Computed values

When the hexagonal YSi₂(10-11) surface (No. 191) (7.8 Å thick film) is calculated with HSE06 hybrid DFT (remark: doubtful), the electronic density of states near the Fermi level (within about 0.2 eV) is 0.271 states/eV per atom.
We ran DFT-LDA on the tetragonal Rb₂CuAuCl₆(100) surface (No. 139) (14.0 Å thick film) (remark: doubtful: it includes the strain energy of another functional's geometry) and found that its E_surf is 0.26 J/m^2.
We ran r2SCAN+SOC on a neutral In-on-Hf antisite in monoclinic HfPt₄In (No. 11) (24 atoms/cell) and found that its electronic density of states near the Fermi level (within about 0.4 eV) is 0.420 states/eV per atom.
We ran DFT (PBEsol) on the tetragonal Ru₂RhNi₂Al₅(110) surface (No. 99) (4.2 Å thick film) and found that its E_vac − E_F is 4.83 eV.
When a Pb atom occupying a La lattice site in orthorhombic La₂CuO₄ (No. 64) (1-in-8 replacement) is calculated with HISS, the electronic density of states near the Fermi level (within about 0.4 eV) is 0.107 states/eV per atom.
We ran r2SCAN+D3(BJ)-ATM on a neutral Ti-on-Zr antisite (site 1 of 3) in Zr5TiN6 (P-3m1) (36-atom cell, from the pure elements) and found that its formation energy is 0.31 eV.
When the tetragonal SrAuAs(110) surface (No. 109) (4.6 Å thick film) is calculated with r2SCAN meta-GGA, the E_surf is 0.67 J/m^2.
When the hexagonal VMo₂CrN₄(11-20) surface (No. 187) (5.5 Å thick film) is calculated with r2SCAN meta-GGA, the E_vac − E_F is 4.13 eV.
When BeZnS2 (Cm) is calculated with DD-RSH-CAM, the calculated bandgap energy is 4.39 eV.
We ran r2SCAN+SOC on the (11-20) surface of Sc2SbSe (P-6m2) (9.8 Å film) (remark: doubtful: it includes the strain energy of another functional's geometry) and found that its E_surf is 0.96 J/m^2.
When the trigonal Sr₆Pt₂Au(11-20) surface (No. 162) (3.7 Å thick film) is calculated with SOGGA, the E_vac − E_F is 2.55 eV.
When the alpha-NaHg(001) surface (7.7 Å thick film) is calculated with DFT-LDA (remark: doubtful: it includes the strain energy of another functional's geometry), the E_surf is 0.40 J/m^2.
When monoclinic SrPb₃Cu₂O₆ (No. 5) is calculated with DFT (PBEsol), the max. Γ phonon freq. (computed cell) is 498.9 cm-1 and the largest atomic spin magnetic moment is 0.152 Bohr magnetons.
When the tetragonal Zr₂InAl(110) surface (No. 123) (8.6 Å thick film) is calculated with HISS (remark: doubtful: it includes the strain energy of another functional's geometry), the E_surf is 1.57 J/m^2.
We ran AK13 on an Al atom occupying a Si lattice site in tetragonal BeSiSb₂ (No. 122) (1-in-8 replacement) and found that its calculated largest eigenvalue gap in the neighborhood of the Fermi level is 1.155 eV and its calculated energy separation between the highest filled and lowest empty states is 0.000 eV.
When the neutral Cd vacancy (site 2 of 5) in monoclinic Cd₅ZnS₄Se₂ (No. 8) (24 atoms/cell) is calculated with r2SCAN meta-GGA, the average outward movement of the atoms coordinating the defect site is -0.074 Å and the displacement d_max of the most displaced host atom is 0.171 Å.